| formula | symmetry | system | functional | result |
|---|---|---|---|---|
| KLiSnS2 | C2/m | at 3 GPa | HSE06 | volume 23.6 Å³/atom |
| Sr10MgCd | I4/mmm | - | v2-sregTM | density of states within about 0.4 eV of the Fermi level 1.209 states/eV per atom |
| Rb2SrO2 | P-3m1 | - | HSE06 | calculated band gap 0.96 eV |
| ZrCu2Zn | Fm-3m | - | LDA | elastic constant C44 68.27 GPa; Poisson's ratio (Hill average) 0.355; longitudinal speed of sound in a polycrystal 5.085 km/s; transverse speed of sound in a polycrystal 2.412 km/s; elastic Debye temperature 336.5 K |